Calculated properties

compound, space group, case, theory, result
RuWNbTa(110) surface, "F4̄3m, No. 216", 4.5 Å film, PBEsol, work function φ 4.49 eV
Pt₂Ni₃Ru, "Amm2, No. 38", -, r²SCAN, theoretical bandgap 0.00 eV
NiWP, "P6̄2m, No. 189", -, PBEsol, average DOS within approximately ±0.4 eV of the Fermi level 0.587 states/eV per atom
A15 PdTi₃, -, "substitutional mercury on the palladium site, 1 in 8", HSE06, average DOS within approximately ±0.4 eV of the Fermi level 0.819 states/eV per atom